Computed values

| Crystal | Symmetry | Case | Method | Remark | Result |
|---|---|---|---|---|---|
| zinc-blende GaAs | #216 | P dopant on an As site (P$_{\mathrm{As}}$), neutral charge state, defect density 1×10²⁰ cm⁻³ | HSE06 (partly with r2SCAN force constants) + T-matrix and Boltzmann transport | the same calculation in r2SCAN missed its lab check | lattice thermal conductivity at 300 K with defect scattering from the mass difference only 41.7 W/m-K; phonon thermal conductivity at 300 K with defect-induced force-constant changes but no mass difference 45.3 W/m-K |
| 4H-SiC | #186 | Fe interstitial defect (Fe$_{\mathrm{i}}$), 4H, charge q = 0, 2S = 2, isotropic average | PBEsol (partly with r2SCAN force constants) + T-matrix and Boltzmann transport | the same calculation in r2SCAN missed its lab check; leaves out scattering by the defect's spin or reorientation; from a small supercell, whose images affect the defect strongly; rough, as its distortion may be an artifact of one k-point | lattice thermal conductivity κ$_L$ (300 K, 1e17 defects/cm³) 423 W/m-K; lattice thermal conductivity at 300 K for a defect concentration of 1 × 10¹⁸ cm⁻³ 406 W/m-K; κ$_{ph}$ (T = 300 K, n$_{def}$ = 1 × 10¹⁹ cm⁻³) 310 W/m-K; κ$_{latt}$(300 K) at a defect concentration of 1×10²⁰ cm⁻³ 151 W/m-K |
| diamond-cubic Ge | #227 | substitutional W (W$_{\mathrm{Ge}}$), neutral charge state, spin moment 2 μ$_B$, defect density 1×10²⁰ cm⁻³ | r2SCAN + T-matrix and Boltzmann transport | this method missed its lab check; leaves out scattering by the defect's spin or reorientation | lattice thermal conductivity at 300 K with defect scattering from the mass difference only 41.2 W/m-K; phonon thermal conductivity at 300 K with defect-induced force-constant changes but no mass difference 43.9 W/m-K |
| β-Ga$_2$O$_3$ | - | Ni dopant on a Ga site (Ni$_{\mathrm{Ga}}$), octahedral Ga site, charge -1, 2 unpaired electrons, no free-carrier scattering, averaged over directions | HSE06 (partly with r2SCAN force constants) + T-matrix and Boltzmann transport | the same calculation in r2SCAN missed its lab check on dopants that give free carriers; the defect's scattering is probably a little low; leaves out scattering by the defect's spin or reorientation | lattice thermal conductivity κ$_L$ (300 K, 1e17 defects/cm³) 16.2 W/m-K; lattice thermal conductivity at 300 K for a defect concentration of 1 × 10¹⁸ cm⁻³ 16.2 W/m-K; κ$_{ph}$ (T = 300 K, n$_{def}$ = 1 × 10¹⁹ cm⁻³) 16.2 W/m-K; κ$_{latt}$(300 K) at a defect concentration of 1×10²⁰ cm⁻³ 15.9 W/m-K; phononic thermal conductivity at 300 K with 1 × 10²¹ defects per cubic centimetre 13.6 W/m-K |
| alpha-Al$_2$O$_3$ | #167 | Rh dopant on an Al site (Rh$_{\mathrm{Al}}$), isotropic average, with 1e20 neutral defects per cm³ | HSE06 (partly with r2SCAN force constants) + T-matrix and Boltzmann transport | the same calculation in r2SCAN missed its lab check | lattice thermal conductivity κ$_L$ at 300 K for a boundary mean free path of 20 nm 11.2 W/m-K; lattice thermal conductivity κ$_L$ at 300 K for a boundary mean free path of 100 nm 17.6 W/m-K; lattice thermal conductivity κ$_L$ at 300 K for a boundary mean free path of 1000 nm 25.4 W/m-K |
| wurtzite AlN | - | As interstitial defect (As$_{\mathrm{i}}$), q = -1, w/o free-carrier scattering, directional avg. | PBEsol (partly with r2SCAN force constants) + T-matrix and Boltzmann transport | the same calculation in r2SCAN missed its lab check on dopants that give free carriers; the defect's scattering is probably a little low; rough, as an atom is too loosely held to be harmonic | lattice thermal conductivity κ$_L$ (300 K, 1e17 defects/cm³) 308 W/m-K; lattice thermal conductivity at 300 K for a defect concentration of 1 × 10¹⁸ cm⁻³ 282 W/m-K; κ$_{ph}$ (T = 300 K, n$_{def}$ = 1 × 10¹⁹ cm⁻³) 189 W/m-K; κ$_{latt}$(300 K) at a defect concentration of 1×10²⁰ cm⁻³ 63.9 W/m-K |
| cubic BAs | F-43m | Cr on B's site, charge +1, 2 unpaired electrons, no free-carrier scattering, 1e20 defects/cm³ | HSE06 (partly with r2SCAN force constants) + T-matrix and Boltzmann transport | the same calculation in r2SCAN missed its lab check on dopants that give free carriers; leaves out scattering by the defect's spin or reorientation; from a small supercell, whose images affect the defect strongly | lattice thermal conductivity κ$_L$ at 300 K for a boundary mean free path of 20 nm 17.4 W/m-K; lattice thermal conductivity κ$_L$ at 300 K for a boundary mean free path of 100 nm 41.3 W/m-K; lattice thermal conductivity κ$_L$ at 300 K for a boundary mean free path of 1000 nm 71.2 W/m-K |
| diamond (C) | - | substitutional Mg (Mg$_{\mathrm{C}}$), -2 charge state, 1 × 10²⁰ defects per cm³, excluding phonon scattering by free carriers | PBEsol (partly with r2SCAN force constants) + T-matrix and Boltzmann transport | the same calculation in r2SCAN missed its lab check on dopants that give free carriers; from a small supercell, whose images affect the defect strongly | lattice thermal conductivity at 300 K with defect scattering from the mass difference only 1230 W/m-K; phonon thermal conductivity at 300 K with defect-induced force-constant changes but no mass difference 728 W/m-K |
| diamond cubic Si | #227 | Li interstitial defect (Li$_{\mathrm{i}}$), +1 charge state, 1 × 10²⁰ defects per cm³, excluding phonon scattering by free carriers | r2SCAN + T-matrix and Boltzmann transport | this method missed its lab check on dopants that give free carriers | lattice thermal conductivity κ$_L$ at 300 K for a boundary mean free path of 20 nm 15.3 W/m-K; lattice thermal conductivity κ$_L$ at 300 K for a boundary mean free path of 100 nm 36.1 W/m-K; lattice thermal conductivity κ$_L$ at 300 K for a boundary mean free path of 1000 nm 73.1 W/m-K |
| monoclinic ZrO2 | P21/c | F on O's site, threefold O site, charge +1, no free-carrier scattering, 1e20 defects/cm³, averaged over directions | HSE06 (partly with r2SCAN force constants) + T-matrix and Boltzmann transport | the same calculation in r2SCAN missed its lab check on dopants that give free carriers; the host's anharmonic force constants fit less well than usual | lattice thermal conductivity at 300 K with defect scattering from the mass difference only 11.1 W/m-K |
| ZnInGaO4 | R3m | Er on Zn's site, ordered model, charge +1, no free-carrier scattering, 1e20 defects/cm³, averaged over directions | HSE06 (partly with r2SCAN force constants) + T-matrix and Boltzmann transport | the same calculation in r2SCAN missed its lab check on dopants that give free carriers; the defect's scattering is probably a little low; the real, disordered material conducts heat much less well | phonon thermal conductivity at 300 K with defect-induced force-constant changes but no mass difference 22.7 W/m-K |
| wurtzite ZnO | P63mc | Cd on Zn's site, neutral, 1e20 defects/cm³, averaged over directions | HSE06 (partly with r2SCAN force constants) + T-matrix and Boltzmann transport | the same calculation in r2SCAN missed its lab check | lattice thermal conductivity κ$_L$ at 300 K for a boundary mean free path of 20 nm 9.70 W/m-K; lattice thermal conductivity κ$_L$ at 300 K for a boundary mean free path of 100 nm 17.6 W/m-K; lattice thermal conductivity κ$_L$ at 300 K for a boundary mean free path of 1000 nm 27.6 W/m-K |
| zinc-blende GaP | #216 | Cu interstitial defect (Cu$_{\mathrm{i}}$), +1 charge state, 1 × 10²⁰ defects per cm³, excluding phonon scattering by free carriers | HSE06 (partly with r2SCAN force constants) + T-matrix and Boltzmann transport | the same calculation in r2SCAN missed its lab check on dopants that give free carriers; the defect's scattering is probably a little low; may not be converged in the phonon mesh | lattice thermal conductivity κ$_L$ at 300 K for a boundary mean free path of 20 nm 6.21 W/m-K; lattice thermal conductivity κ$_L$ at 300 K for a boundary mean free path of 100 nm 12.5 W/m-K; lattice thermal conductivity κ$_L$ at 300 K for a boundary mean free path of 1000 nm 22.1 W/m-K |
| β-Si$_3$N$_4$ | - | Zn dopant on a Si site (Zn$_{\mathrm{Si}}$), q = -2, w/o free-carrier scattering, directional avg. | PBEsol (partly with r2SCAN force constants) + T-matrix and Boltzmann transport | the same calculation in r2SCAN missed its lab check on dopants that give free carriers; the defect's scattering is probably a little low; may not be converged in the phonon mesh; this method makes the pure crystal's conductivity far too high | lattice thermal conductivity κ$_L$ (300 K, 1e17 defects/cm³) 162 W/m-K; lattice thermal conductivity at 300 K for a defect concentration of 1 × 10¹⁸ cm⁻³ 158 W/m-K; κ$_{ph}$ (T = 300 K, n$_{def}$ = 1 × 10¹⁹ cm⁻³) 128 W/m-K; κ$_{latt}$(300 K) at a defect concentration of 1×10²⁰ cm⁻³ 64.6 W/m-K |
| periclase (MgO) | - | Br dopant on an O site (Br$_{\mathrm{O}}$), defects of charge +1, ignoring scattering from mobile carriers | HSE06 (partly with r2SCAN force constants) + T-matrix and Boltzmann transport | the same calculation in r2SCAN missed its lab check on dopants that give free carriers; the defect's scattering is probably a little low | lattice thermal conductivity κ$_L$ (300 K, 1e17 defects/cm³) 54.8 W/m-K; lattice thermal conductivity at 300 K for a defect concentration of 1 × 10¹⁸ cm⁻³ 54.5 W/m-K; κ$_{ph}$ (T = 300 K, n$_{def}$ = 1 × 10¹⁹ cm⁻³) 51.7 W/m-K; κ$_{latt}$(300 K) at a defect concentration of 1×10²⁰ cm⁻³ 38.6 W/m-K; phononic thermal conductivity at 300 K with 1 × 10²¹ defects per cubic centimetre 18.6 W/m-K |
| wurtzite GaN | P63mc | interstitial O, charge +1, 1 unpaired electron, no free-carrier scattering, 1e20 defects/cm³ | r2SCAN + T-matrix and Boltzmann transport | this method missed its lab check on dopants that give free carriers; the defect's scattering is probably a little low; leaves out scattering by the defect's spin or reorientation | phonon thermal conductivity normal to the c-axis at 300 K 137 W/m-K; c-axis lattice thermal conductivity κ$_L$ at 300 K 133 W/m-K |
| rutile SnO$_2$ | #136 | As dopant on a Sn site (As$_{\mathrm{Sn}}$), +1 charge state, 1 × 10²⁰ defects per cm³, excluding phonon scattering by free carriers | r2SCAN + T-matrix and Boltzmann transport | this method missed its lab check on dopants that give free carriers; the defect's scattering is probably a little low | phonon thermal conductivity normal to the c-axis at 300 K 35.1 W/m-K; c-axis lattice thermal conductivity κ$_L$ at 300 K 50.7 W/m-K |
| B3 AlSb | - | Sn dopant on an Al site (Sn$_{\mathrm{Al}}$), +1 charge state, 1 × 10²⁰ defects per cm³, excluding phonon scattering by free carriers | r2SCAN + T-matrix and Boltzmann transport | this method missed its lab check on dopants that give free carriers; the defect's scattering is probably a little low | lattice thermal conductivity κ$_L$ at 300 K for a boundary mean free path of 20 nm 5.00 W/m-K; lattice thermal conductivity κ$_L$ at 300 K for a boundary mean free path of 100 nm 11.2 W/m-K; lattice thermal conductivity κ$_L$ at 300 K for a boundary mean free path of 1000 nm 20.9 W/m-K |
| zinc-blende Ge$_{0.5}$Si$_{0.5}$ | #216 | Ni interstitial defect (Ni$_{\mathrm{i}}$), ordered structure, neutral charge state | HSE06 (partly with r2SCAN force constants) + T-matrix and Boltzmann transport | the same calculation in r2SCAN missed its lab check; the real, disordered material conducts heat much less well; rough, as an atom is too loosely held to be harmonic | lattice thermal conductivity κ$_L$ (300 K, 1e17 defects/cm³) 132 W/m-K; lattice thermal conductivity at 300 K for a defect concentration of 1 × 10¹⁸ cm⁻³ 130 W/m-K; κ$_{ph}$ (T = 300 K, n$_{def}$ = 1 × 10¹⁹ cm⁻³) 111 W/m-K; κ$_{latt}$(300 K) at a defect concentration of 1×10²⁰ cm⁻³ 58.9 W/m-K; phononic thermal conductivity at 300 K with 1 × 10²¹ defects per cubic centimetre 22.6 W/m-K |
| zinc-blende BP | F-43m | Co on B's site, charge +1, 1 unpaired electron, no free-carrier scattering, 1e20 defects/cm³ | PBEsol (partly with r2SCAN force constants) + T-matrix and Boltzmann transport | the same calculation in r2SCAN missed its lab check on dopants that give free carriers; leaves out scattering by the defect's spin or reorientation; rough, as its spin state depends on the k-points | lattice thermal conductivity κ$_L$ at 300 K for a boundary mean free path of 20 nm 24.0 W/m-K; lattice thermal conductivity κ$_L$ at 300 K for a boundary mean free path of 100 nm 47.2 W/m-K; lattice thermal conductivity κ$_L$ at 300 K for a boundary mean free path of 1000 nm 66.6 W/m-K |
| c-BN | - | Ge dopant on a B site (Ge$_{\mathrm{B}}$), +1 charge state, 1 × 10²⁰ defects per cm³, excluding phonon scattering by free carriers | PBEsol (partly with r2SCAN force constants) + T-matrix and Boltzmann transport | the same calculation in r2SCAN missed its lab check on dopants that give free carriers; the defect's scattering is probably a little low; from a small supercell, whose images affect the defect strongly | phonon thermal conductivity at 300 K with defect-induced force-constant changes but no mass difference 623 W/m-K |